First-principles data

At the GGA-PBEsol level, In3AlSb4 (C2/c) shows an energy of formation of 0.01 eV per atom.

At the MACE-MPA-0 (machine-learned potential) level, ZnLa2C2 (I4/mmm) shows an energy of formation of -0.04 eV per atom.

According to PET-OMat-S (machine-learned potential), AuCs₂As (Cmcm, No. 63) has an energy of formation of -0.52 eV per atom.

According to HSE06 hybrid DFT, ZnSn₂PbTe₄ (P4mm, No. 99) (remark: doubtful: it includes the strain energy of another functional's geometry) has an energy of formation of -0.27 eV per atom.

According to BEEF-vdW, Ruddlesden-Popper Sr2SnO4 (I4/mmm) has an energy of formation of -2.47 eV per atom.

At the r2SCAN meta-GGA level, BaMgAg2Ta2O8 (P-3) shows an energy of formation of -2.49 eV per atom.

At the PET-OMat-S (machine-learned potential) level, SnK₂I₆ (P4/mnc, No. 128) shows an energy of formation of -0.98 eV per atom.

According to HSE06 hybrid DFT, Pb₄SSe₂Te (R3m, No. 160) (R3m configuration, 30% heteroatomic pairs) has an energy of formation of -0.55 eV per atom.